Computed values

aluminum nitride (AlN), Zn<sub>Al</sub> center, charge 0, spin 1/2, about C3v symmetry, nucleus: Al with 4 N at 1.89 to 1.90 Å, 2.89 Å from the atom with the most spin; r²SCAN on HSE06 geometries; ²⁷Al C<sub>Q</sub>: 1.44 MHz; spin density integrated over the atom's Voronoi cell: -0.003 electrons
alpha-alumina, F<sub>O</sub>-Hf<sub>Al</sub>, charge -1, spin 1/2, about C1 symmetry, nucleus: Al with 5 O at 1.89 to 2.05 Å, 3.05 Å from the atom with the most spin; PBEsol on HSE06 geometries; ²⁷Al C<sub>Q</sub>: -8.55 MHz; spin density integrated over the atom's Voronoi cell: 0.007 electrons